{"formula": "In3AlP3As", "sg": "Amm2", "xc": "DFT-PBE", "mean density of states in a window of roughly ±0.2 eV centred on E_F [states/eV per atom]": 0.495}
{"formula": "PbBa3O", "sg": "Pm-3m", "case": "same cell size and shape as Sr3PbO", "xc": "DFT (LDA)", "mean density of states in a window of roughly ±0.2 eV centred on E_F [states/eV per atom]": 0.282, "G_Hill [GPa]": 38.62, "polycrystalline Young's modulus (Hill) [GPa]": 100.5, "elastic modulus C11 [GPa]": 152.9, "elastic modulus C12 [GPa]": 50.41, "elastic modulus C44 [GPa]": 31.91}
{"formula": "FeB-type titanium monosilicide", "case": "uniaxial strain ε = +1% along [010]", "xc": "DFT-PBE", "mean density of states in a window of roughly ±0.2 eV centred on E_F [states/eV per atom]": 0.278}
{"formula": "NiCoSi4", "sg": "R-3m", "xc": "DFT-r2SCAN", "mean density of states in a window of roughly ±0.2 eV centred on E_F [states/eV per atom]": 0.166}
{"formula": "NiCoRuSi6", "sg": "Imm2", "xc": "DFT-PBE", "mean density of states in a window of roughly ±0.2 eV centred on E_F [states/eV per atom]": 0.349}
{"formula": "Ni2Pt3Mn3", "sg": "P4mm", "xc": "rSCAN", "remark": "not the ground state", "mean density of states in a window of roughly ±0.2 eV centred on E_F [states/eV per atom]": 0.414, "degree of spin polarisation around E_F [%]": -12.65, "largest atomic spin magnetic moment [μB]": 3.876}
{"formula": "Ge2Si", "sg": "I4/mmm", "xc": "r2SCAN+rVV10", "mean density of states in a window of roughly ±0.2 eV centred on E_F [states/eV per atom]": 0.388, "⟨v_F⟩ [10⁵ m/s]": 12.01, "structural energy difference relative to the P3m1 form [meV atom⁻¹]": 574.5}
{"formula": "NbVCN", "sg": "P3m1", "case": "biaxial ε_∥ = +1.5%, (0001) plane", "xc": "DFT-r2SCAN", "mean density of states in a window of roughly ±0.2 eV centred on E_F [states/eV per atom]": 0.553, "⟨v_F⟩ [10⁵ m/s]": 3.463, "E_strained − E_unstrained [meV atom⁻¹]": 9.289, "average in-plane normal stress (+ tensile, − compressive) [GPa]": 9.780}